monoclinic In2Ga2AlP5 (space group C2), C2 configuration by PBEsol+D3(BJ) (remark: doubtful: it includes the strain energy of another functional's geometry) => formation energy -0.29 eV per atom
orthorhombic Sr3NdMn2O8 (space group Amm2) by PBE+U => formation energy -2.88 eV per atom